First-principles data

Zn6S3Se2Te (P3m1), neutral missing zinc atom (site 6 of 6), 36-atom cell by HSE06 → computed widest gap near the Fermi level 1.898 eV, computed gap between filled and empty levels 0.000 eV
CdZn5SSe5 (Cm), neutral missing zinc atom (site 2 of 5), 36-atom cell by PBEsol (remark: doubtful) → net spin moment of the cell 0.244 μB, largest spin moment on one atom 0.043 μB
Ru2PtNiAl4 (R-3m), neutral hydrogen interstitial defect, 32-atom cell, from the pure elements by HSE06 (remark: doubtful: it includes the strain energy of another functional's geometry) → defect formation energy 0.96 eV
K2NaAg3C6N6 (P-31m), neutral N vacancy, 36-atom cell by PBEsol+D3(BJ) (remark: doubtful: differences from other cells or methods may come from unequal k-meshes, smearings or other settings) → largest spin moment on one atom 1.114 μB
Pb3O4 (Pbam), nickel incorporated on the lead sublattice (site 1 of 2), 1 in 12 by LAK (remark: doubtful: it includes the strain energy of another functional's geometry) → substitution energy 1.38 eV
RbKPb2I6 (R3), neutral potassium self-interstitial, 30-atom cell by HSE06 → computed widest gap near the Fermi level 2.655 eV, computed gap between filled and empty levels 0.000 eV
SrHgPb (Cmc21) by rev-vdW-DF2 → density of states within about 0.4 eV of the Fermi level 0.279 states/eV per atom
Li2TaBiO6 (R3), hafnium incorporated on the tantalum sublattice, 1 in 7 by r2SCAN → computed widest gap near the Fermi level 2.138 eV, computed gap between filled and empty levels 0.000 eV
K2CdSnS4 (100) (C2), 7.1 Å film by HISS → electron affinity 3.22 eV
WRu3Ge4 (R3) by LDA → density of states within about 0.4 eV of the Fermi level 0.630 states/eV per atom
Ca2NiAgC (P4/mmm) by HSE06 → density of states within about 0.4 eV of the Fermi level 0.320 states/eV per atom, shear modulus (Hill average) 38.49 GPa, Young's modulus (Hill average) 97.23 GPa, elastic constant C11 126.8 GPa, elastic constant C12 20.94 GPa, elastic constant C13 21.13 GPa
Hg2Zn3S5 (Imm2) by PBEsol → computed smallest direct gap 0.606 eV
Hg3ZnTe4 (I-42m), (100) surface, 16.0 Å film by HSE06 → computed band gap 1.36 eV
YSc4Ir5 (101) (P4/mmm), 9.5 Å film by HSE06 → work function 3.35 eV
La4PdPSe2 (P2/m) by PET-OMAD-S (machine-learned potential) → volume 27.2 Å³/atom
TaSn2Se6 (C2/m), two-dimensional (2D) nanosheet, 2 layers by MS-PBEl → density of states within about 0.2 eV of the Fermi level 0.188 states/eV per atom
Pb4SSe3 (Cmmm), iodine incorporated on the selenium sublattice (site 1 of 2), 1 in 12 by r2SCAN+rVV10+SOC (remark: doubtful: it includes the strain energy of another functional's geometry) → substitution energy 0.31 eV
WMoS3Se (P-3m1), bromine incorporated on the sulfur sublattice (site 2 of 3), 1 in 18 by r2SCAN+rVV10 (remark: doubtful: the moment doesn't fit the electron count, so bands are partly filled on this k-mesh) → net spin moment of the cell 0.624 μB, largest spin moment on one atom 0.144 μB
Sc2AsSb (110) (P4/mmm), 11.2 Å film by HISS+SOC → ionization energy 4.54 eV
BaSbSe2F (P21/c) by EV93 (remark: doubtful: differences from other cells or methods may come from unequal k-meshes, smearings or other settings) → hole mass (harmonic mean over directions) 2.132 m_e
Ni4Ag3In3 (P-3m1), lead incorporated on the indium sublattice (11-fold site), 1 in 9 by HSE06 → substitution energy 0.25 eV
WCl4 (C2/m), neutral missing chlorine atom (site 2 of 3), 40-atom cell, Cl-rich by PBEsol (remark: doubtful: it includes the strain energy of another functional's geometry) → defect formation energy 3.14 eV
Pt3Al (P4/mbm), silver incorporated on the aluminum sublattice, 1 in 8 by r2SCAN → lattice constant a 5.481 Å, lattice constant c 7.926 Å, mean distance from the doped site to its 10 nearest neighbours 2.764 Å, change in volume per atom 0.918 %
ScZrRuCo (110) (F-43m), 11.2 Å film by r2SCAN+rVV10 → density of states within about 0.2 eV of the Fermi level 0.747 states/eV per atom